DFT results

## the reaction AlH3(N(CH3)3)* → AlH2(N(CH3)3)* + H* on Rh(111) precovered with 6.0 Cl per nm², 1.01 nm² cell
rev-vdW-DF2 results
remark: the saddle has no imaginary mode on a rigid slab; the saddle is mainly another motion than the bond's breaking
TS Al···H distance (bond cleavage): 1.91 Å
q_ads(TS), net Bader charge: 1.24 e
zero-point energy correction to the forward activation energy: -0.04 eV

## elementary step AlH3Br* → AlH2Br* + H* on D0₂₃-type ZrAl3(110) with Al termination
rev-vdW-DF2 results
TS Al···H distance (bond cleavage): 2.56 Å
ν‡ (magnitude of the imaginary frequency, fixed slab): 139 cm⁻¹
q_ads(TS), net Bader charge: -1.88 e
zero-point energy correction to the forward activation energy: -0.03 eV